DFT (PBE) predicts that a (100) slab of cobalt gold germanide (CoAuGe₂) (Pmn2₁, no. 31) (7.3 Å thick layer) has a DOS within ~0.2 eV of EF of 0.552 states/eV per atom.
DFT (PBE) gives a (101̄0)-oriented film of PtPb intermetallic (ca. 11 Å thick, outermost lead exchanged for bismuth) (remark: doubtful: the k-mesh, or the interpolation on it, may be too coarse) a DOS within ~0.2 eV of EF of 0.513 states/eV per atom.
PBE+D3(BJ) predicts that a sheet of BiSbSeTe2 (R3m) (2 layers) has an energy of cleavage of 0.45 J/m2.
optB86b-vdW predicts that a neutral Ta monovacancy in C2 Si1 Ta1 (R3m, no. 160) (28-site supercell, all Δμ = 0 relative to the elemental phases) (remark: doubtful: it includes the strain energy of another functional's geometry) has a formation enthalpy of 3.47 eV.
DFT (PBE) gives a (010) slab of Ge1 Si2 (Imm2, no. 44) (hydrogen-terminated film, 17.7 Å thick) a VBM depth below vacuum of 4.53 eV.
r²SCAN+rVV10 gives TaFe (Pm-3m) (remark: doubtful: it includes the strain energy of another functional's geometry) an enthalpy of mixing ΔH_mix with respect to pure Im3̄m tantalum and Im3̄m iron of -61.26 meV per atom.
MACE-MPA-0 (machine-learned potential) predicts that a (001) slab of tungsten molybdenum silicide (WMo₂Si₆) (C222, no. 21) (19.7 Å thick layer) has a specific surface energy of 2.03 J/m2.
DFT (PBE) predicts that the (11-20) surface of Si2CGe (P3m1) (5.1 Å film) has a vacuum work function of 4.94 eV.
PBE+D3(BJ) predicts that a (100) slab of rubidium sulfide (Rb₂S₃) (Cmc2₁, no. 36) (11.3 Å thick layer) (remark: doubtful: it includes the strain energy of another functional's geometry) has a specific surface energy of 0.39 J/m2.
revPBE gives Hf at the In position (site 1 of 2) in indium aluminum antimonide (InAlSb₂) (Cm, no. 8) (doped with 25% hafnium) (remark: doubtful: the moment doesn't fit the electron count, so bands are partly filled on this k-mesh) a total spin moment per cell of 0.759 μ_B and a maximum site-projected spin moment of 0.321 μ_B.
DFT (PBEsol) predicts that a neutral Al interstitial in Al4GeO8 (C2/m) (26-atom cell) has a total spin moment per cell of 1 μ_B and a maximum site-projected spin moment of 0.052 μ_B.
DFT (PBE) gives TiCrN2 (P4/mmm) an atomic volume of 9.3 Å³/atom.
DFT (r2SCAN) predicts that the (010) surface of Fe3Co (Cmmm) (4.0 Å film) (remark: doubtful: it includes the strain energy of another functional's geometry) has a specific surface energy of 2.54 J/m2.
vdW-DF-C09 gives the (0001) surface of InGaO3 (R-3) (18.8 Å film) an E_vac − E_CBM of 4.65 eV.
DFT (r2SCAN) gives a neutral C vacancy (site 3 of 3) in Si5C3 (P1) (32-atom cell) a DOS within ~0.4 eV of EF of 0.116 states/eV per atom.
rSCAN gives a (010) slab of calcium zinc oxide (CaZn₃O₄) (Amm2, no. 38) (11.8 Å thick layer) a VBM depth below vacuum of 5.53 eV.